First-principles data

vdW-DF3-opt2 run on Au2In2Sn(10-11) surface [P-3m1], 10.1 Å film (remark: doubtful: it includes the strain energy of another functional's geometry) finished: specific surface energy = 0.70 J/m2
r2SCAN meta-GGA run on NbPSc(010) surface [Pnma], 10.6 Å film (remark: doubtful: it includes the strain energy of another functional's geometry) finished: specific surface energy = 2.14 J/m2
GGA-PBEsol run on Co5NiRh(11-20) surface [R3m], 5.0 Å film finished: specific surface energy = 2.70 J/m2
r2SCAN+SOC run on BaSrIn [F-43m], (110) surface, 8.6 Å film (remark: doubtful: it includes the strain energy of another functional's geometry) finished: specific surface energy = 0.45 J/m2
GGA-PBEsol run on Ag3Al5(010) surface [Cm], 4.4 Å film finished: specific surface energy = 1.09 J/m2
GGA-PBEsol run on Fe7Ir(100) surface [I4/mmm], 4.0 Å film finished: specific surface energy = 2.75 J/m2
GGA-PBEsol run on CaRhSn2(001) surface [Cmcm], 3.7 Å film finished: specific surface energy = 1.18 J/m2
r2SCAN meta-GGA run on BiGaZn(110) surface [F-43m], 18.6 Å film finished: specific surface energy = 0.43 J/m2
HSE06 hybrid DFT run on AuCuS3Se(001) surface [P21/m], 7.6 Å film finished: specific surface energy = 0.14 J/m2
GGA-PBEsol run on In3Se2(100) surface [Fdd2], 9.1 Å film finished: specific surface energy = 0.36 J/m2
DFT-LDA run on VGa2Al8 [P-1], (001) surface, 13.9 Å film (remark: doubtful: it includes the strain energy of another functional's geometry) finished: specific surface energy = 1.10 J/m2
GGA-PBEsol run on PtRh(110) surface [I41/amd], 9.5 Å film finished: specific surface energy = 2.57 J/m2
SG4 run on Pt2Sn3(10-11) surface [R-3c], 8.3 Å film (remark: doubtful: it includes the strain energy of another functional's geometry) finished: specific surface energy = 1.04 J/m2
HISS run on Mn3NaO6(010) surface [C2/m], 12.6 Å film (remark: doubtful: it includes the strain energy of another functional's geometry) finished: specific surface energy = 0.71 J/m2
r2SCAN meta-GGA run on Ga4Sr3(100) surface [Immm], 4.3 Å film finished: specific surface energy = 0.71 J/m2
GGA-PBEsol run on MoTa7(11-20) surface [R-3m], 4.6 Å film finished: specific surface energy = 2.70 J/m2
SevenNet-0 (machine-learned potential) run on EuFSbZn(101) surface [P4/nmm], 7.7 Å film finished: specific surface energy = 0.44 J/m2
DFT-LDA run on CaGe2Zn3(100) surface [C2/m], 7.2 Å film (remark: doubtful: it includes the strain energy of another functional's geometry) finished: specific surface energy = 0.85 J/m2
HSE06 hybrid DFT run on AsAuTe(100) surface [P-1], 11.8 Å film (remark: doubtful: it includes the strain energy of another functional's geometry) finished: specific surface energy = 0.28 J/m2
EAM (force field) run on Ta4W3(010) surface [Cm], 4.8 Å film finished: specific surface energy = 2.59 J/m2
vdW-DF-C09 run on Ru4ScZr3(10-10) surface [R-3m], 6.6 Å film (remark: doubtful: it includes the strain energy of another functional's geometry) finished: specific surface energy = 2.88 J/m2
DFT-LDA run on Al4Ge2La2Ni(101) surface [I4/mmm], 16.6 Å film (remark: doubtful: it includes the strain energy of another functional's geometry) finished: specific surface energy = 1.30 J/m2
EAM (force field) run on Pt8PdAl2 [C2/m], (001) surface, 11.9 Å film finished: specific surface energy = 2.03 J/m2
vdW-DF3-opt2 run on BaTiF6 [R-3m], (11-20) surface, 14.8 Å film (remark: doubtful: it includes the strain energy of another functional's geometry) finished: specific surface energy = 0.34 J/m2
HSE06 hybrid DFT run on NiPTa4(101) surface [P4/mcc], 7.6 Å film (remark: doubtful: it includes the strain energy of another functional's geometry) finished: specific surface energy = 2.71 J/m2
DFT-LDA run on PdPtSi4(11-20) surface [R-3m], 4.1 Å film (remark: doubtful: it includes the strain energy of another functional's geometry) finished: specific surface energy = 1.37 J/m2
MEAM (force field) run on Pd7Al3 [C2/m], (110) surface, 7.7 Å film finished: specific surface energy = 1.71 J/m2
HSE06 hybrid DFT run on Ag5MgSc4(110) surface [P4/mmm], 9.4 Å film (remark: doubtful: it includes the strain energy of another functional's geometry) finished: specific surface energy = 1.13 J/m2
GGA-PBEsol run on Mg2Pd3Sn [P-3m1], (10-10) surface, 11.7 Å film finished: specific surface energy = 1.26 J/m2
LDA (VWN) run on NbRu2Fe [P4/mmm], (110) surface, 11.0 Å film (remark: doubtful: it includes the strain energy of another functional's geometry) finished: specific surface energy = 2.62 J/m2
r2SCAN meta-GGA run on BaPt2Zn4(100) surface [P42/mnm], 3.9 Å film finished: specific surface energy = 1.15 J/m2
vdW-DF-cx run on Al2IrTi(100) surface [I-4m2], 9.7 Å film (remark: doubtful: it includes the strain energy of another functional's geometry) finished: specific surface energy = 2.27 J/m2